{"compound": "Ir adatom on free-standing single-layer 1T-PtSe2 with a V_Pt monovacancy", "system": "TS for passing through the sheet", "method": "r2SCAN+rVV10", "remark": "the highest hop lies on one face, not in the crossing", "height above the sheet's mid-plane [Å]": 1.61, "Bader charge of Ir [e]": 0.17, "Hirshfeld moment of Ir [μB]": 0.09, "net spin moment [μB]": 1, "shortest Ir-Se distance [Å]": 2.28, "deformation energy of the sheet [eV]": 2.38}
{"compound": "alpha-AlF3 (01-12), 5-fold coordinated site", "system": "reaction AlBr* + F* + HBr(g) → AlBr2* + HF(g) at a top Al atom (originally bonded to 5 F), 1.92 nm² supercell", "method": "HSE06-D3(BJ)//r2SCAN+rVV10", "remark": "not checked against measurements; a state may be metastable", "reaction energy of the ligand's uptake [eV]": 0.46}
{"compound": "the reaction Ta(CH3NCH2)* → Ta* + CH3NCH2* on Si-terminated TaSi2(10-12)", "method": "optB88-vdW//rev-vdW-DF2", "remark": "the same calculation in rev-vdW-DF2 missed its lab check", "activation barrier from the adsorbed reactant [eV]": 1.77}
{"compound": "an O vacancy near the interface of amorphous ZrO2 on amorphous Al2O3", "system": "0.5 Å into the amorphous Al2O3 from interface 2, at a site bonded to 2 Al + 1 Zr", "method": "HSE06", "remark": "one site in one model; a nearby site is lower; a lower state of another sort isn't counted; a lower structure may be missing; this method missed its lab check", "transition level above valence band of amorphous ZrO2 (+2/+1) [eV]": 2.95, "transition level below conduction band of amorphous ZrO2 (+2/+1) [eV]": 2.11, "transition level above valence band of amorphous Al2O3 (+2/+1) [eV]": 2.57, "transition level below conduction band of amorphous Al2O3 (+2/+1) [eV]": 2.87}
{"compound": "amorphous In-Ga-Zn-O (In:Ga:Zn = 2:3:1)", "system": "In atom (with a share of the trapped electrons; neighbours O at 2.11, 2.16 and 2.21 Å; nearest metal Ga at 2.68 Å; 3.5 Å from the defect) at interstitial H (charge -1; as a hydroxyl; nearest metals Ga at 2.4 Å, In at 2.6 Å, Ga at 2.6 Å, In at 3.0 Å and Zn at 3.1 Å)", "method": "HSE06 on r2SCAN geometries", "remark": "such values missed their lab check, which had only other elements; a learned potential made the glass; metals trap two of the electrons, and in HSE06 such forms are almost never as stable as charge +1", "quadrupole coupling C_Q of ¹¹⁵In [MHz]": -363, "field-gradient asymmetry η": 0.57}
{"compound": "pair of neutral F and Cs atoms in vacuum", "system": "energetically most favorable electronic state identified", "method": "scalar-relativistic r2SCAN", "energy of the next electron configuration found above the lowest (0.4 Å apart) [eV]": 0.02, "energy of the next electron configuration found above the lowest (0.45 Å apart) [eV]": 0.02, "energy of the next electron configuration found above the lowest (0.5 Å apart) [eV]": 0.46, "energy of the next electron configuration found above the lowest (0.6 Å apart) [eV]": 0.27, "energy of the next electron configuration found above the lowest (0.7 Å apart) [eV]": 0.69}
{"compound": "wurtzite GaN with 16.7% La on the cation sublattice", "system": "σ = 0, single SQS configuration, Ga40La8N48", "method": "r²SCAN", "remark": "not checked against measurements", "electromechanical coupling kt² [%]": 1.9}
{"compound": "methylated amorphous SiO2 as a model for SiOCH, with 2.8 Si–CH3 nm⁻² and 1.4 OH nm⁻²", "system": "reaction BuCCH → C6H9* + H* (by C-H scission, opening one of the surface's Si-O bonds; BuCCH = 1-hexyne), surface cell area 1.45 nm²", "method": "ωB97M-V//r2SCAN+rVV10", "remark": "r2SCAN+rVV10 missed its lab check on barriers; one patch of a glass that a learned potential made; the slab may have a lower form", "activation barrier (from the adsorbed state) [eV]": 2.73, "transition-state energy (relative to the separated reactants) [eV]": 1.90}
{"compound": "Al_ad on La-terminated C15-Al2La(331)", "system": "most stable bulk-truncated termination", "method": "PBEsol + transition-state theory with r2SCAN vibrations", "remark": "the same calculation in r2SCAN missed its lab check on pure metals' adatoms; a lower path may exist; this ideal face wouldn't be stable in equilibrium", "log10 of the defect's own diffusion coefficient in cm²/s at 300 °C (across [-110])": -18.1}
{"compound": "Ru(0001) (clean surface)", "system": "surface Ru atom (bonded to H and 9 Ru; 0.1 Å below the adsorbate-free surface's top heavy atom) beside the adsorbed product of the step Ta(NMe2)5 → Ta(NMe2)4* + NMe2*, areal coverage of 0.99 per square nanometer", "method": "PBEsol ΔSCF on r2SCAN+rVV10 geometries", "remark": "its lab check passed, but had no case like this; the product may have lower forms", "core-level Ru 3d5/2 binding energy (from the Fermi level, calibrated to one measured line) [eV]": 279.69, "core-level Ru 3d5/2 binding-energy shift (relative to the substrate's own line) [eV]": -0.30}
{"compound": "bixbyite In2O3", "space_group": "Ia-3", "system": "iron-for-indium substitution (FeIn), charge 0, spin 5/2, on the In site with 6 O at a mean 2.19 Å, about C2 symmetry, nucleus: In with 6 O at 2.12 to 2.24 Å, 3.35 Å from the atom with the most spin, mean of 2 alike", "method": "DD-PBE0 on HSE06 geometries", "net spin on the atom (in its Voronoi cell) [electrons]": 0.001}
{"compound": "gaseous SiH(OEt)3", "system": "name: triethoxysilane", "method": "ωB97M-V//ωB97X-D3(BJ)", "remark": "not checked against measurements", "vertical ionization energy [eV]": 10.28, "adiabatic ionization energy [eV]": 9.48}